Formula, Symmetry, Theory, Remark, Formation energy [eV per atom]
pyrochlore La2Hf2O7, -, PBEsol, doubtful: it includes the strain energy of another functional's geometry, -3.68
Pb4SnS4Se, I4mm, r2SCAN+rVV10, doubtful: it includes the strain energy of another functional's geometry, -0.67
SiGeO4, P63mc, PBEsol+D3(BJ), doubtful: it includes the strain energy of another functional's geometry, -1.94
Hf4Zr4SiCN6, P2/m, MACE-MPA-0 (machine-learned potential), -, -1.42